DFT results

compound  space group  theory  formation energy from the elements [eV/atom]
F3NiO  P-1  r2SCAN+U+rVV10  -1.4
Sr3AgAu2 intermetallic  Cmmm  r²SCAN  -0.6
mercury iron oxide HgFeO3  P2_1/m  r2SCAN+U+rVV10  -0.9
Y2MgGa intermetallic  P4/mmm  r²SCAN  -0.4
SeS  C2  r2SCAN+rVV10  0.1
CuO14P4Sc2  P2_1/c  r2SCAN+U  -2.8
calcium platinum gold germanide CaPtAuGe2  P4/nmm  r²SCAN  -0.7
B2CaGeO6  C2/c  r²SCAN  -2.6